Computed values

parallel-stacked 3-layer WS2 with an AbA BcB AbA sequence, stacking listed bottom to top, anions in uppercase by r2SCAN+rVV10 -> vdW gap d_vdW between layers 1 and 2 from the bottom (atomic plane to atomic plane) 3.130 Å, vdW gap d_vdW between layers 2 and 3 from the bottom (atomic plane to atomic plane) 3.130 Å
vdW stack of 6 WSe2 monolayers in AbA/BcB/CaC/AbA/BcB/CaC registry, stacking listed bottom to top, anions in uppercase by rev-vdW-DF2 (remark: not checked against measurements) -> vdW gap d_vdW between layers 1 and 2 from the bottom (atomic plane to atomic plane) 3.184 Å, vdW gap d_vdW between layers 2 and 3 from the bottom (atomic plane to atomic plane) 3.184 Å, vdW gap d_vdW between layers 3 and 4 from the bottom (atomic plane to atomic plane) 3.186 Å, vdW gap d_vdW between layers 4 and 5 from the bottom (atomic plane to atomic plane) 3.185 Å, vdW gap d_vdW between layers 5 and 6 from the bottom (atomic plane to atomic plane) 3.184 Å
a 3-layer stack of GaS in AbbA BccB CaaC stacking, sites lettered from the bottom, anions in capitals by r2SCAN+rVV10 -> vdW gap d_vdW between layers 1 and 2 from the bottom (atomic plane to atomic plane) 3.190 Å, vdW gap d_vdW between layers 2 and 3 from the bottom (atomic plane to atomic plane) 3.190 Å
5-layer stack of BN in Ab Ca Ac Ca Ac stacking, stacking listed bottom to top, anions in uppercase by DFT (LDA) (remark: not checked against measurements) -> vdW gap d_vdW between layers 1 and 2 from the bottom (atomic plane to atomic plane) 3.224 Å, vdW gap d_vdW between layers 2 and 3 from the bottom (atomic plane to atomic plane) 3.248 Å, vdW gap d_vdW between layers 3 and 4 from the bottom (atomic plane to atomic plane) 3.247 Å, vdW gap d_vdW between layers 4 and 5 from the bottom (atomic plane to atomic plane) 3.247 Å